N₂O* → N₂* + O* on Ir(111) already carrying 7.8 × 10¹⁴ Cl adatoms/cm², 1.03 nm² cell by r2SCAN+rVV10//rev-vdW-DF2 (remark: the same calculation in rev-vdW-DF2 missed its lab check on clean surfaces' barriers; the layer rearranges into a higher form than its reference, and a lower one may exist; the search may have missed a lower arrangement of the layer) -> Ea from the adsorbed reactant 0.44 eV, transition-state energy relative to the separately adsorbed products 2.20 eV, ETS − E(gas-phase reactant) 0.22 eV
CNTi₂ (I4₁/amd), interstitial In (Inᵢ) diffusion, an ordered alloy by optB86b-vdW on r2SCAN geometries (remark: not checked against measurements) -> activation energy for migration in the [100] direction 2.12 eV, migration barrier within the (001) plane 2.32 eV, Em (3D) 2.53 eV, transition-state solution energy of In, highest saddle, vs. elemental bulk In 14.42 eV, true interstitial energy above the ground-state configuration on a host lattice site 1.57 eV, diffusion barrier between interstitial sites, excluding paths that rest on a host atom's site 0.56 eV
gas-phase ion-pair formation e⁻ + Mg(EtCp)F → Mg(EtCp)⁺ + F⁻ + e⁻ by B2GP-PLYP-D3(BJ)//ωB97X-D3(BJ) (remark: not checked against measurements) -> thermochemical threshold Eth(0 K) 9.14 eV
amorphous In-Zn oxide (In:Zn = 2:1), O atom (bonded to 4 In and 1 Zn; to 3 In and 1 Zn without the defect; 3.10 Å from the defect) at an O vacancy (charge 0; the missing O was bonded to 3 In and 1 Zn; nearest metals In at 1.6 Å, Zn at 1.8 Å, In at 2.0 Å, In at 2.9 Å and In at 3.7 Å) by HSE06 on r2SCAN geometries (remark: such values missed their lab check; a learned potential made the glass; includes a lasting rearrangement of the glass) -> ¹⁷O quadrupole coupling constant (C_Q) 1.31 MHz
YAG (Al₅O₁₂Y₃) (Ia-3d), K interstitial, with the pure elements as reservoirs by HSE06 hybrid DFT (remark: a lower state may be missing; not checked against measurements) -> formation energy for EF in the middle of the band gap 5.54 eV, stable charge state q at midgap EF 1 e, charge-state +1 formation energy (EF at the VB maximum) 2.40 eV
OH-terminated α-cristobalite SiO₂(101) with 4.9 single Si-OH groups per nm², band of the O-H stretch of hydrogen-bonded OH bonded to Si (one mode per cell) at the reacting site after the step O-H* + MoOCl4 → O-MoOCl3* + HCl, 1.6 nm² cell by DFT (PBEsol) (remark: not checked against measurements; the product may have lower forms; rough, from few k-points) -> absolute IR intensity A per cell (E ∥ surface, both directions summed) 920 km/mol
hydroxylated monoclinic HfO2(-111), with 2.3 terminal OH and 2.3 bridging OH per nm², Al atom (in C3H8AlO2; bonded to 2 O, and to 2 O of the surface) of the adsorbed product of the step O-AlMe(OiPr)* + H2O → O-Al(OH)(OiPr)* + CH4 (earlier: AlMe2(OiPr) monomer binds at O-H and loses Me as CH4), coverage 0.76 per nm² by PBEsol ΔSCF on r2SCAN+rVV10 geometries (remark: not checked against measurements; the product may have lower forms) -> Al 2p3/2 core-electron binding energy shift (ΔCEBE) from Al attached to O and 2 C in gaseous (CH3)2AlOCH(CH3)2 -0.58 eV
hydroxylated β-Ga₂O₃(010) (5.8 nm⁻² terminal OH, 5.8 nm⁻² bridging OH), etch step *Ga + *OH + HCl(g) + H2O(g) → *Ga-Cl + H2O(g) + H2O(g) (HCl turning OH into H2O, with H2O as the proton's relay), 1.37 nm² cell by r2SCAN+rVV10 -> pre-reaction highest occupied energy level of the slab with respect to vacuum -6.92 eV, E_LUMO − E_vac of the slab before reaction -3.52 eV, highest occupied orbital energy ε_HOMO of the slab relative to E_vac (post-step, any volatile product removed) -7.06 eV, E_LUMO of the reacted slab (E_vac = 0, any gas product removed) -3.91 eV
an O vacancy near the interface of SiO2 on the polar faces of Al0.25Ga0.75N, 3.0 Å into the amorphous SiO2 from interface 1, the metal face, (0001), of Al0.25Ga0.75N against SiO2, total charge 0, reaction: Si-Si + H2O → Si-OH + H-Si by r2SCAN meta-GGA (remark: one path at one site in one model; may include a change elsewhere in the stack; not checked against measurements) -> forward barrier height 3.40 eV, reverse activation energy 2.81 eV, ΔE_rxn 0.59 eV
bare In0.5Ga0.5As(110), Br atom (bonded to In of the surface) of reacted HBr (split into Br (on In) and H (on As)), coverage 0.69 per nm² by PBEsol ΔSCF on r2SCAN+rVV10 geometries (remark: not checked against measurements; the alloy is an ordered stand-in; other products may be lower) -> Br 3d5/2 XPS chemical shift referenced to the Br atom bonded to H in the free HBr molecule -4.46 eV
bare Ru(0001) slab, one impact of a neutral 25 eV O atom, incident along the normal, aimed at a point 0.1 Å from the highest Ru atom, on a line that passes 0.10 Å from Ru at the top and 1.48 Å from Ru 2.0 Å below the top, slab at 0 K, depths below the host's highest atom, negative above it by r2SCAN molecular dynamics (remark: the pseudopotentials make the closest collision's repulsion too high; one trajectory, not a mean) -> instantaneous projectile kinetic energy (t = 0.5 fs) 24.78 eV, instantaneous projectile kinetic energy (t = 4.1 fs) 26.65 eV, instantaneous projectile kinetic energy (t = 7.6 fs) 29.02 eV, instantaneous projectile kinetic energy (t = 11.9 fs) 4.26 eV, instantaneous projectile kinetic energy (t = 12.5 fs) 0.50 eV, instantaneous projectile kinetic energy (t = 17.8 fs) 17.31 eV
β-Si3N4(0001) with 6.0 NH2 and 6.0 NH per nm², etch step (*N)2(*NH)Si(NH2) + HF(g) + H2O(g) → (*N)2(*NH)SiF + H2O(g) + NH3(g) (HF replacing NH2, with H2O as the proton's relay), 1.50 nm² cell by transition-state theory on HSE06-D3(BJ)//r2SCAN+rVV10 (remark: r2SCAN+rVV10 missed its lab check on barriers; a lower path may exist) -> log10 k_ads→TS (s⁻¹) at 25 °C, adsorbed state as reactant -10.4, log10 k_ads→TS (s⁻¹) at 250 °C, adsorbed state as reactant -0.2, log10 k_ads→TS (s⁻¹) at 600 °C, adsorbed state as reactant 5.3